{"formula": "Ca2Cl6Pb", "sg": "P-3m1, no. 164", "xc": "PBE", "formation energy [eV per atom]": -1.99}